Calculated properties

TaI$_{5}$ + SiHCl → Ta(SiHClI)I$_{4}$ (insertion, gas phase); collision theory for hard spheres 5 Å across (remark: not checked against measurements; no saddle was found, and the real rate may be far lower; may be far slower at low pressure); decadic logarithm of an upper limit on the reaction rate constant in cm³ per molecule per second at 100 °C in the high-pressure limit: -9.5; decadic logarithm of an upper limit on the reaction rate constant in cm³ per molecule per second at 200 °C in the high-pressure limit: -9.5; decadic logarithm of an upper limit on the reaction rate constant in cm³ per molecule per second at 300 °C in the high-pressure limit: -9.5; decadic logarithm of an upper limit on the reaction rate constant in cm³ per molecule per second at 400 °C in the high-pressure limit: -9.4
wurtzite GaN (P63mc), Mn on Ga's site next to Sc on Ga's site, charge +1, spin 3/2, about Cs symmetry, nucleus: Ga with 4 N at 1.93 to 1.98 Å, 3.25 Å from the atom with the most spin, mean of 2 alike; r²SCAN on HSE06 geometries (remark: the isotropic part lacks core polarization; in a test radical the isotropic part was over 25% off the all-electron value); isotropic hyperfine parameter a(⁶⁹Ga): 11.8 MHz; ⁶⁹Ga anisotropic hyperfine parameter b (A∥ = a + 2b): 0.65 MHz
surface reaction CH$_{3}$CH$_{2}$OH* → CH$_{3}$CH$_{2}$O* + H* on the (111) face of rhodium at an initial methylcyclopentadienyl (MeCp) coverage of 1.9 nm⁻², 1.57 nm² cell; RPBE//rev-vdW-DF2 (remark: the reactant is unbound in this method, so this means little); forward barrier E$_{a}$,fwd, referenced to the adsorbed reactant: 0.71 eV
m-zirconium dioxide, F interstitial adjacent to a Cl-on-O substitution, charge +1, spin 1/2, on the O site with 3 Zr at a mean 2.09 Å, about C1 symmetry, nucleus: O with 4 Zr at 2.17 to 2.26 Å, 2.66 Å from the atom with the most spin; HSE06 (remark: this charge is never the stable one); atomic p spin population ρ$_{p}$ (PAW sphere): 0.020 electrons